Computed values

amorphous Ga-Zn-O with Ga:Zn = 1:2, O atom (neighbours Zn at 1.91 Å (which has 4 O), Zn at 1.96 Å (3 O), Zn at 2.00 Å (4 O), Zn at 2.14 Å (4 O); 2.91 Å from the defect) at an O vacancy (charge +2; the missing O was bonded to 3 Zn; nearest metals Zn at 1.8 Å, Zn at 1.9 Å, Ga at 3.0 Å, Ga at 3.1 Å and Ga at 3.2 Å) by HSE06 on r2SCAN geometries (remark: such values missed their lab check; a learned potential made the glass; includes a lasting rearrangement of the glass) → ¹⁷O quadrupolar coupling constant C_Q -3.55 MHz, asymmetry parameter η of the electric field gradient tensor 0.67
In-Ga-Zn oxide (amorphous, 1:2:1 metal atomic ratio), O atom (bonded to 2 In, 1 Ga and 1 Zn at 1.89 to 2.32 Å), no defects, quench #7 by r2SCAN (remark: such values missed their lab check; a learned potential made the glass) → ¹⁷O quadrupolar coupling constant C_Q 2.84 MHz, asymmetry parameter η of the electric field gradient tensor 0.59
amorphous In-Ga-Zn oxide (In:Ga:Zn = 2:3:1), O atom (bonded to 1 In and 2 Ga; 3.26 Å from the defect) at an O vacancy (charge +2; the missing O was bonded to 2 In, 1 Ga and 1 Zn; nearest metals In at 2.0 Å, Zn at 2.0 Å, In at 2.4 Å, Ga at 2.6 Å and Ga at 3.6 Å) by r2SCAN (remark: such values missed their lab check; a learned potential made the glass; the sign means little, as η is near 1) → ¹⁷O quadrupolar coupling constant C_Q -2.89 MHz, asymmetry parameter η of the electric field gradient tensor 0.99
amorphous In-Zn-O with In:Zn = 1:5, O atom (bonded to 4 Zn at 1.93 to 2.03 Å), no defects, quench #3 by r2SCAN (remark: such values missed their lab check; a learned potential made the glass) → ¹⁷O quadrupolar coupling constant C_Q 3.00 MHz, asymmetry parameter η of the electric field gradient tensor 0.37
amorphous InGaZnO4 of low density (4.75 g/cm³), O atom (bonded to 1 In and 2 Zn; 3.52 Å from the defect) at an O vacancy holding two H (charge 0; as two H on metals; the missing O was bonded to 2 In, 1 Ga and 1 Zn; nearest metals In at 2.0 Å, Ga at 2.3 Å, Zn at 2.6 Å, In at 2.6 Å and Zn at 3.5 Å) by r2SCAN (remark: such values missed their lab check; a learned potential made the glass; includes a lasting rearrangement of the glass) → ¹⁷O quadrupolar coupling constant C_Q 6.07 MHz, asymmetry parameter η of the electric field gradient tensor 0.28
In-Ga-Zn oxide (amorphous, 1:1:4 metal atomic ratio), O atom (bonded to 2 In and 2 Zn; 3.00 Å from the defect) (the higher in coupling of 2 such) at an O vacancy holding one H (charge +1; as H on metal; the missing O was bonded to 2 In and 2 Zn; nearest metals In at 1.9 Å, Zn at 2.0 Å, Zn at 2.2 Å, In at 3.0 Å and Ga at 3.0 Å) by r2SCAN (remark: such values missed their lab check; a learned potential made the glass) → ¹⁷O quadrupolar coupling constant C_Q 3.38 MHz, asymmetry parameter η of the electric field gradient tensor 0.72
amorphous In-Zn-O with In:Zn = 5:1, O atom (bonded to 2 In and 2 Zn; to 1 In and 2 Zn without the defect; 2.65 Å from the defect) at interstitial H (charge -1; as H on metal; nearest metals Zn at 1.7 Å, In at 1.9 Å, In at 2.3 Å, In at 3.1 Å and In at 3.4 Å) by HSE06 on r2SCAN geometries (remark: such values missed their lab check; a learned potential made the glass; usually not the lowest form at this charge) → ¹⁷O quadrupolar coupling constant C_Q 3.98 MHz
In-Ga-Zn oxide (amorphous, 1:1:2 metal atomic ratio), O atom (bonded to 1 In, 1 Ga and 2 Zn; 3.12 Å from the defect) at an O vacancy holding two H (charge +2; as one H on metal and a hydroxyl; the missing O was bonded to 2 In and 2 Zn; nearest metals Zn at 1.9 Å, In at 2.2 Å, In at 2.5 Å, Zn at 2.6 Å and Ga at 3.3 Å) by HSE06 on r2SCAN geometries (remark: such values missed their lab check; a learned potential made the glass) → ¹⁷O quadrupolar coupling constant C_Q -2.54 MHz
amorphous In-Zn-O with In:Zn = 2:1, O atom (neighbours In at 2.07 Å (which has 5 O), In at 2.13 Å (5 O), In at 2.17 Å (5 O), In at 2.42 Å (6 O); 3.99 Å from the defect) at an O vacancy (charge +2; the missing O was bonded to 2 In and 1 Zn; nearest metals Zn at 1.5 Å, In at 2.1 Å, Zn at 2.7 Å, In at 2.9 Å and Zn at 3.1 Å) by HSE06 on r2SCAN geometries (remark: such values missed their lab check; a learned potential made the glass) → ¹⁷O quadrupolar coupling constant C_Q 3.07 MHz, asymmetry parameter η of the electric field gradient tensor 0.48
amorphous Ga-Zn-O with Ga:Zn = 2:1, O atom (bonded to 2 Ga and 1 Zn; to 2 Ga and 2 Zn without the defect; 2.99 Å from the defect) at an O vacancy holding one H (charge +1; as H on metal; the missing O was bonded to 2 Ga and 2 Zn; nearest metals Ga at 1.7 Å, Ga at 2.2 Å, Zn at 2.5 Å, Zn at 2.5 Å and Zn at 2.9 Å) by LAK on r2SCAN geometries (remark: such values missed their lab check; a learned potential made the glass) → ¹⁷O quadrupolar coupling constant C_Q 3.08 MHz
amorphous In-Ga-O with In:Ga = 1:5, O atom (neighbours Ga at 1.84 Å (which has 4 O), Ga at 1.98 Å (3 O), In at 2.22 Å (6 O); 3.14 Å from the defect) at an O vacancy (charge 0; the missing O was bonded to 1 In and 2 Ga; nearest metals In at 1.8 Å, Ga at 1.8 Å, Ga at 3.0 Å, Ga at 3.1 Å and Ga at 3.5 Å) by r2SCAN (remark: such values missed their lab check; a learned potential made the glass) → ¹⁷O quadrupolar coupling constant C_Q -4.95 MHz, asymmetry parameter η of the electric field gradient tensor 0.83
amorphous In-Ga oxide (In:Ga = 1:1), O atom (bonded to 2 In and 1 Ga; 3.65 Å from the defect) at interstitial H (charge +1; as a hydroxyl; nearest metals Ga at 2.4 Å, Ga at 2.5 Å, Ga at 2.5 Å, Ga at 2.6 Å and In at 3.2 Å) by LAK on r2SCAN geometries (remark: such values missed their lab check; a learned potential made the glass) → ¹⁷O quadrupolar coupling constant C_Q 5.03 MHz
amorphous In-Ga-Zn oxide (In:Ga:Zn = 5:1:3), O atom (bonded to 2 In and 2 Zn; 3.72 Å from the defect) at an O vacancy holding one H (charge -1; as H on metal; the missing O was bonded to 2 In and 2 Zn; nearest metals Zn at 1.7 Å, Zn at 2.0 Å, In at 2.3 Å, In at 2.4 Å and Ga at 3.5 Å) by r2SCAN (remark: such values missed their lab check; a learned potential made the glass; it may ionize in a larger cell; metals trap two of the electrons, and in HSE06 such forms are almost never as stable as charge +1) → ¹⁷O quadrupolar coupling constant C_Q 4.32 MHz, asymmetry parameter η of the electric field gradient tensor 0.76
amorphous Ga-Zn-O with Ga:Zn = 1:5, O atom (of a hydroxyl; neighbours Zn at 2.01 Å (which has 4 O), Zn at 2.03 Å (4 O), Zn at 2.07 Å (4 O); H at 0.968 Å; 0.97 Å from the defect) at interstitial H (charge +1; as a hydroxyl; nearest metals Zn at 2.3 Å, Zn at 2.5 Å, Zn at 2.5 Å, Zn at 2.6 Å and Zn at 2.7 Å) by r2SCAN (remark: such values missed their lab check; a learned potential made the glass) → ¹⁷O quadrupolar coupling constant C_Q -6.21 MHz, asymmetry parameter η of the electric field gradient tensor 0.12
In-Ga-Zn oxide (amorphous, 3:2:1 metal atomic ratio), O atom (bonded to 3 In and 1 Ga; to 2 In and 1 Ga without the defect; 3.63 Å from the defect) at interstitial H (charge -1; as H on metal; nearest metals In at 1.8 Å, In at 2.2 Å, Zn at 2.8 Å, In at 3.2 Å and Ga at 3.4 Å) by LAK on r2SCAN geometries (remark: such values missed their lab check; a learned potential made the glass; usually not the lowest form at this charge) → ¹⁷O quadrupolar coupling constant C_Q -3.08 MHz
amorphous Ga-Zn-O with Ga:Zn = 1:1, O atom (bonded to 3 Ga at 1.86 to 1.94 Å), no defects, quench #4 by HSE06 on r2SCAN geometries (remark: such values missed their lab check; a learned potential made the glass) → ¹⁷O quadrupolar coupling constant C_Q 5.86 MHz
amorphous In-Ga oxide (In:Ga = 1:2), O atom (bonded to 1 In and 2 Ga; 3.87 Å from the defect) at interstitial H (charge -1; as a hydroxyl; nearest metals Ga at 2.3 Å, Ga at 2.4 Å, Ga at 2.6 Å, Ga at 3.0 Å and In at 3.3 Å) by LAK on r2SCAN geometries (remark: such values missed their lab check; a learned potential made the glass; metals trap two of the electrons, and in HSE06 such forms are almost never as stable as charge +1) → ¹⁷O quadrupolar coupling constant C_Q 4.16 MHz
In-Ga-Zn oxide (amorphous, 3:1:1 metal atomic ratio), O atom (bonded to 3 In and 1 Zn; 2.53 Å from the defect) at interstitial H (charge -1; as a hydroxyl; nearest metals Zn at 2.4 Å, In at 2.6 Å, Ga at 2.6 Å, In at 2.7 Å and In at 2.9 Å) by LAK on r2SCAN geometries (remark: such values missed their lab check; a learned potential made the glass; metals trap two of the electrons, and in HSE06 such forms are almost never as stable as charge +1; includes a lasting rearrangement of the glass) → ¹⁷O quadrupolar coupling constant C_Q -2.10 MHz
amorphous In-Zn-O with In:Zn = 1:3, O atom (neighbours Zn at 1.92 Å (which has 4 O), Zn at 1.96 Å (3 O), In at 2.12 Å (5 O), Zn at 2.27 Å (3 O); 2.71 Å from the defect) at interstitial H (charge -1; as H on metal; nearest metals Zn at 1.6 Å, Zn at 1.7 Å, In at 3.0 Å, Zn at 3.0 Å and In at 3.1 Å) by LAK on r2SCAN geometries (remark: such values missed their lab check; a learned potential made the glass; the structure isn't a minimum in HSE06; usually not the lowest form at this charge) → ¹⁷O quadrupolar coupling constant C_Q 3.32 MHz, asymmetry parameter η of the electric field gradient tensor 0.50
amorphous Ga-Zn-O with Ga:Zn = 5:1, O atom (bonded to 2 Ga and 1 Zn; 3.34 Å from the defect) at an O vacancy (charge +2; the missing O was bonded to 3 Ga; nearest metals Ga at 2.2 Å, Ga at 2.5 Å, Ga at 2.6 Å, Ga at 3.1 Å and Zn at 3.1 Å) by LAK on r2SCAN geometries (remark: such values missed their lab check; a learned potential made the glass) → ¹⁷O quadrupolar coupling constant C_Q 4.99 MHz
In-Ga-Zn oxide (amorphous, 2:1:3 metal atomic ratio), O atom (bonded to 3 In and 1 Zn at 2.01 to 2.25 Å), no defects, quench #4 by HSE06 on r2SCAN geometries (remark: such values missed their lab check; a learned potential made the glass) → ¹⁷O quadrupolar coupling constant C_Q -3.15 MHz
amorphous In-Ga-O with In:Ga = 2:1, O atom (bonded to 2 In and 2 Ga; 2.32 Å from the defect) at an O vacancy (charge +2; the missing O was bonded to 2 In and 2 Ga; nearest metals In at 1.8 Å, Ga at 2.1 Å, In at 2.2 Å, Ga at 2.6 Å and Ga at 3.4 Å) by LAK on r2SCAN geometries (remark: such values missed their lab check; a learned potential made the glass; includes a lasting rearrangement of the glass) → ¹⁷O quadrupolar coupling constant C_Q 1.66 MHz
amorphous In-Ga-Zn oxide (In:Ga:Zn = 1:3:6), O atom (bonded to 4 Zn; 2.83 Å from the defect) at interstitial H (charge -1; as a hydroxyl; nearest metals Zn at 2.5 Å, Zn at 2.6 Å, In at 2.7 Å, In at 2.8 Å and In at 3.1 Å) by r2SCAN (remark: such values missed their lab check; a learned potential made the glass; metals trap two of the electrons, and in HSE06 such forms are almost never as stable as charge +1) → ¹⁷O quadrupolar coupling constant C_Q 0.75 MHz, asymmetry parameter η of the electric field gradient tensor 0.87
amorphous In-Zn oxide (In:Zn = 1:1), O atom (bonded to 4 In; 3.78 Å from the defect) at interstitial H (charge -1; as a hydroxyl; nearest metals In at 2.5 Å, In at 2.7 Å, In at 2.8 Å, In at 2.8 Å and In at 3.1 Å) by r2SCAN (remark: such values missed their lab check; a learned potential made the glass; it may ionize in a larger cell; metals trap two of the electrons, and in HSE06 such forms are almost never as stable as charge +1) → ¹⁷O quadrupolar coupling constant C_Q -3.10 MHz, asymmetry parameter η of the electric field gradient tensor 0.81